the reaction CH3C(CH2)(CH3)N* → CH3C(CH2)CH3* + N* on Mo(321) / RPBE//rev-vdW-DF2 (remark: not checked against measurements) / reaction energy E_rxn, non-interacting separate adsorbates -0.60 eV